Computed values

We ran rev-vdW-DF2 on MoO2(acac)2 adsorbed on Mo(110) precovered with 9.1 NH per nm² (1.75 nm² cell, acac: acetylacetonate) (remark: the layer rearranges into a higher form than its reference, and a lower one may exist; the layer has a lower arrangement that the search missed) and found that its shortest Mo_ads–Mo_surf distance is 2.57 Å, its nearest-neighbour C_ads–Mo_surf distance is 2.26 Å, its nearest-neighbour O_ads–Mo_surf distance is 2.08 Å, its length of the longest C-C bond within the adsorbed species is 1.52 Å, its longest molybdenum-oxygen bond length in the adsorbate is 2.14 Å and its longest carbon-oxygen bond length in the adsorbate is 1.43 Å.